First-principles data

Formula; Method; Shortest tungsten-tungsten distance [Å]
the Σ13 (431)[-111] symmetric tilt grain boundary in bcc W; r²SCAN; 2.54